DFT results

r2SCAN gives Rh5Mn3B2 (space group P4/mbm) a maximum spin moment within an atomic sphere of 4.11 Bohr magnetons and an energy of the most stable non-altermagnetic spin configuration with respect to the most stable altermagnetic one of -23 meV per magnetic atom.

r2SCAN gives RuMn8Mo3 (space group P3m1) a maximum spin moment within an atomic sphere of 2.86 Bohr magnetons.

r2SCAN+rVV10 predicts that RuOClF (space group Imm2) has a maximum spin moment within an atomic sphere of 0.57 Bohr magnetons.

r2SCAN predicts that NbCr3Cu2S8 (space group C2) has a maximum spin moment within an atomic sphere of 2.73 Bohr magnetons.

r2SCAN gives TiMnSe3 (space group C2/m) a maximum spin moment within an atomic sphere of 4.28 Bohr magnetons.

r2SCAN predicts that Cr4GaN3 (space group Cmcm) has a maximum spin moment within an atomic sphere of 2.31 Bohr magnetons and an energy of the most stable non-altermagnetic spin configuration with respect to the most stable altermagnetic one of -98 meV per magnetic atom.

r2SCAN+rVV10 predicts that ZrLaSb (space group I4/mmm) has a maximum spin moment within an atomic sphere of 0.21 Bohr magnetons.

r2SCAN+U predicts that Fe2Na3SbO6 (space group C2/m) has a maximum spin moment within an atomic sphere of 3.49 Bohr magnetons.

r2SCAN predicts that Co2CaGeP (space group I4mm) has a maximum spin moment within an atomic sphere of 0.64 Bohr magnetons.

r2SCAN predicts that Sc2FeSi2 (space group C2/m) has a maximum spin moment within an atomic sphere of 1.90 Bohr magnetons.

r2SCAN gives MnZr4S8 (space group F-43m) a maximum spin moment within an atomic sphere of 4.15 Bohr magnetons.

r2SCAN+U predicts that W3Cr2O12 (space group R-3) has a maximum spin moment within an atomic sphere of 2.39 Bohr magnetons.